Simulation summary

According to EAM (force field), cubic Pt-Ni compound Pt7Ni (Fm-3m) has a bulk modulus of 282 GPa.
At the SevenNet-l3i5 (machine-learned potential) level, cubic cobalt nickel telluride CoNi5Te8 (F-43m) shows a bulk modulus of 90 GPa.
At the HSE06 level, tetragonal strontium copper manganese germanide SrCuMnGe2 (I-4m2) shows a bulk modulus of 66 GPa.
At the PBEsol level, monoclinic Co-Cu-Al-In compound Co6Cu3AlIn2 (C2/m) shows a bulk modulus of 164 GPa.
According to PET-OMat-S (machine-learned potential), tetragonal Ni-Ag-Al compound Ni4AgAl3 (P4/mmm) has a bulk modulus of 154 GPa.
According to PET-MAD-S 1.6 (machine-learned potential), hexagonal Mg3Y3RhAgCu (P-6) has a bulk modulus of 58 GPa.
At the EAM (force field) level, Pd3Ag2Cu2 (C2/m) shows a bulk modulus of 150 GPa.
According to PET-OMAD-S (machine-learned potential), Ru5RhPt2 (P3m1) has a bulk modulus of 304 GPa.
According to SevenNet-0 (machine-learned potential), orthorhombic Nb-V compound Nb3V (Cmcm) has a bulk modulus of 172 GPa.
According to PBEsol, hexagonal cerium palladium silicide CePdSi (P63/mmc) has a bulk modulus of 110 GPa.
According to PBEsol, tetragonal Ta-W-Cu compound Ta2W2Cu (I4/mmm) has a bulk modulus of 245 GPa.
At the SevenNet-0 (machine-learned potential) level, monoclinic Pd-Ni-Au-In compound PdNi2AuIn6 (Pm) shows a bulk modulus of 81 GPa.
According to PBEsol, Rb2NaBi (P63/mmc) has a bulk modulus of 12 GPa.
According to HSE06, cubic V-Fe compound V3Fe (Pm-3n) has a bulk modulus of 251 GPa.
At the r2SCAN level, trigonal magnesium beryllium cadmium telluride Mg2BeCd3Te6 (P3m1) shows a bulk modulus of 41 GPa.
At the r2SCAN level, hexagonal LaTlSeTe (P-6m2) (in the YTlSeTe lattice) shows a bulk modulus of 50 GPa.
At the PET-OMat-S (machine-learned potential) level, orthorhombic Sr-Ca-Rh-In compound SrCaRh2In8 (Pmm2) shows a bulk modulus of 58 GPa.
According to HSE06, hexagonal scandium tin phosphide Sc3SnP2 (P63/mmc) has a bulk modulus of 88 GPa.
At the MACE-MPA-0 (machine-learned potential) level, CrFe2Te4 (C2/m) shows a bulk modulus of 42 GPa.
According to rVV10, monoclinic C2H5N3S3 (Cc) has a bulk modulus of 17 GPa.
According to r2SCAN, cubic hafnium oxide HfO2 (Fm-3m) (in the NpO2 lattice) has a bulk modulus of 95 GPa. In the lab, unstrained HfO2 (PbCl2 type, Pnma) shows a bulk modulus of 340 GPa.
At the HSE06 level, V2GaB (P63/mmc) (on the lattice of V2GaC) shows a bulk modulus of 220 GPa.
According to r2SCAN, tetragonal Ti-W-Co compound Ti5WCo4 (P4/mmm) (pressure: 4 GPa) has a bulk modulus of 208 GPa.
According to SevenNet-0 (machine-learned potential), Ti4IrAu (P4/mmm) has a bulk modulus of 159 GPa.
According to PET-OMat-S (machine-learned potential), tetragonal Nb2MnIr2NiAl2 (P-4m2) has a bulk modulus of 205 GPa.
At the PBEsol level, tetragonal potassium titanium bromide K2TiBr6 (I4/m) shows a bulk modulus of 13 GPa.
At the SOGGA11 level, tetragonal rubidium copper carbide RbCuC2 (P4/mmm) (remark: doubtful: it relaxed to a cell whose proportions differ from the given one's by over 8%) shows a bulk modulus of 21 GPa.
According to PET-OMat-S (machine-learned potential), rhombohedral In5N3As2 (R3m) has a bulk modulus of 73 GPa.
According to r2SCAN, K2AgCoCl6 (P-3m1) has a bulk modulus of 15 GPa.
At the MACE-MPA-0 (machine-learned potential) level, Au3In (Pmmn) shows a bulk modulus of 103 GPa.
According to LDA, monoclinic platinum zinc silicide Pt2ZnSi2 (C2/m) has a bulk modulus of 170 GPa.
According to r2SCAN, orthorhombic Pd-Ga compound Pd5Ga (Pmmn) has a bulk modulus of 181 GPa.